Calculated properties

Ru3V2 (space group I4/mmm) / PBEsol / K_0: 267 GPa